Simulation summary

| Crystal | Method | Remark | Result |
|---|---|---|---|
| N2H4* + O* → NH2NH* + OH* on Ru(10-11) | harmonic transition-state theory on optB88-vdW//rev-vdW-DF2 | the same calculation in rev-vdW-DF2 missed its lab check on barriers; the barrier may be too low, as DFT didn't follow the whole path | base-10 logarithm of the per-site forward rate constant in s⁻¹ at 200 °C and unit coverages 8.0; base-10 logarithm of the per-site forward rate constant in s⁻¹ at 300 °C and unit coverages 8.8; base-10 logarithm of the per-site forward rate constant in s⁻¹ at 400 °C and unit coverages 9.3; log10 of the backward rate constant in site⁻¹ s⁻¹ at 300 °C and unit coverages 6.4 |
| CH3F* dissociation to CH3* + F* at the (111) surface of molybdenum | harmonic transition-state theory on rev-vdW-DF2 | this method missed its lab check on barriers | 200 °C forward rate constant, log10(k/s⁻¹) 5.8; 300 °C forward rate constant, log10(k/s⁻¹) 6.8; 400 °C forward rate constant, log10(k/s⁻¹) 7.5; log10 of the backward rate constant in site⁻¹ s⁻¹ at 300 °C and unit coverages -12.1; log10 of the fraction of gas-phase collisions with the surface that lead to reaction at 300 °C -4.5 |